| Formula | Symmetry | System | Theory | Remark | Result |
|---|---|---|---|---|---|
| RuIr₃ | Pmmm, orthorhombic | - | optB86b-vdW | - | formation energy per atom -0.03 eV per atom |
| NaGaAs | C2/m, monoclinic | -1% isotropic strain within the (001) plane | PBEsol | - | atomic volume 22.8 Å³/atom |
| Co2NiCu3Sn6 | R-3 | - | PET-OMAD-S (machine-learned potential) | - | lowest zone-centre optic mode frequency (negative when imaginary) 80.31 1/cm |
| Sn₂Ge₃Se₂Te₂S | Cm, monoclinic | - | LDA | doubtful: it includes the strain energy of another functional's geometry | formation energy per atom -0.22 eV per atom |
| ScAl₃N₄ | P3m1, trigonal | -1% isotropic strain within the (0001) plane | LDA | - | calculated bandgap energy 2.83 eV |
| HfVPt₂ | Imma, orthorhombic | - | WC | - | atomic volume 16.2 Å³/atom |
| SnSiS2Te2 | P21 | - | rVV10 | - | effective mass of electrons 0.89 m0 |
| Au₂Ni₂AsP | P4mm, tetragonal | - | PBEsol | without LO-TO splitting | highest Γ-point phonon frequency 296 1/cm |
| NbAuAl | I4mm, tetragonal | - | HISS | - | electronic DOS in a window of about ±0.2 eV centered on the Fermi energy 0.419 states/eV per atom; mean Fermi velocity ⟨v_F⟩ 5.019 10⁵ m/s |
| CdY2Ag | P4/mmm | - | LDA | - | atomic volume 23.0 Å³/atom |
| RbZnP | P6₃/mmc, hexagonal | - | PET-OMat-S (machine-learned potential) | - | C44 12.57 GPa; polycrystalline Poisson's ratio ν (Hill average) 0.232; longitudinal wave speed c_L in a polycrystal 4.165 km/s; shear sound speed (polycrystalline) 2.459 km/s; θ_D from elastic constants 270.4 K |
| CsRb₂KH₄ | P4/mmm, tetragonal | -1.5% isotropic strain within the (001) plane | N12 | - | atomic volume 26.8 Å³/atom |
| KInCl₄ | I-4, tetragonal | - | r2SCAN | - | hole effective mass m_h* harmonically averaged over directions 1.493 m0 |
| Al₂TeSe₄ | I4/m, tetragonal | +2% biaxial strain in (001), no Poisson relaxation | DD-r²SCANH | - | calculated bandgap energy 2.40 eV |
| LaAg₂GeSi | I4mm, tetragonal | +2.4% biaxial strain in (001), no Poisson relaxation | rev-vdW-DF2 | - | calculated bandgap energy 0.00 eV |
| Ca₂CuAl₇ | P4mm, tetragonal | - | LDA | - | electronic DOS in a window of about ±0.2 eV centered on the Fermi energy 0.255 states/eV per atom |
| Rh₃Sn | Pm-3m, cubic | - | rev-vdW-DF2 | - | formation energy per atom -0.22 eV per atom |
| TaMoCN | Pmm2, orthorhombic | - | PBEsol | doubtful | electrical resistivity at 300 K 15.7 micro-ohm cm |
| IrSnSe4 | C2/m | -0.8% biaxial strain in the (100) plane | r²SCAN+D3(BJ) | - | atomic volume 22.9 Å³/atom |
| InGa₃P₃Sb | P3m1, trigonal | +0.8% isotropic strain within the (11-20) plane | PBEsol | - | atomic volume 23.7 Å³/atom |
| Ti5Rh3 | Im-3m | - | PBEsol | - | electrical resistivity at 300 K 49.0 micro-ohm cm |
| Mo₄Cu₃Pt | Fmm2, orthorhombic | - | r2SCAN | - | volumetric mass density 11.38 g/cm3; mean nearest-neighbour distance 2.622 Å; unit-cell parameter a 5.279 Å; cell parameter along the b axis 8.793 Å; unit-cell edge length c 9.679 Å; avg. NN distance at the Cu site (12 neighbors) 2.705 Å |
| half-Heusler HfPtGe | F-43m, cubic | +1.2% uniaxial deformation along [001] | LDA | - | strain energy 1.046 meV/atom; uniaxial stress (tension positive) 1.546 GPa |
| Hf4Te3Se | C2 | - | N12-SX | - | enthalpy of mixing ΔH_mix from the I41md end members HfSe and HfTe 42.31 meV/atom |
| AuAlSe₂ | I-42d, tetragonal | - | r2SCAN | - | lowest zone-centre optic mode frequency (negative when imaginary) -28.85 1/cm |
| TaW3Si8 | Pmmm | - | MACE-MPA-0 (machine-learned potential) | - | lowest zone-centre optic mode frequency (negative when imaginary) 112.1 1/cm |
| MnAg₂ | P4/nmm, tetragonal | - | r2SCAN | not the ground state | lowest zone-centre optic mode frequency (negative when imaginary) 62.45 1/cm |
| Zn₂Ga₂O₅ | R3m, rhombohedral | +3% isotropic strain within the (10-10) plane | HSE06 | - | strain perpendicular to the (10-10) plane -3.043 % |
| Ca₂ZnAl | Cmcm, orthorhombic | - | LDA | - | atomic volume 23.2 Å³/atom |
| HgBe₃S₂Se₂ | Pmm2, orthorhombic | -1.6% isotropic strain within the (001) plane | PBEsol | - | lowest zone-centre optic mode frequency (negative when imaginary) 28.23 1/cm; average high-frequency dielectric constant 7.131; zero-frequency electronic refractive index (directional average) 2.670 |
| Ni₂PtCo | P4/mmm, tetragonal | - | SOGGA | - | electronic DOS in a window of about ±0.2 eV centered on the Fermi energy 1.401 states/eV per atom; mean Fermi velocity ⟨v_F⟩ 2.670 10⁵ m/s; spin polarization near E_F -69.41 %; maximum local spin moment 1.799 Bohr magnetons |
| Pt₂Pd₂Mg | Immm, orthorhombic | - | PET-OMat-S (machine-learned potential) | without LO-TO splitting | highest Γ-point phonon frequency 271 1/cm |